Computed values

GePb3C3Sn (Pm) (+2% biaxial strain in the (100) plane) was studied in PBEsol, where its longest distance from Pb to its first shell of neighbours equals 2.590 Å and its strain normal to the (100) plane equals -1.225 %.
BaPbTi₂O₆ (#25) (-1.6% (010) biaxial strain) was studied in PBEsol, where its longest distance from Pb to its first shell of neighbours equals 2.781 Å and its strain normal to the (010) plane equals 1.107 %.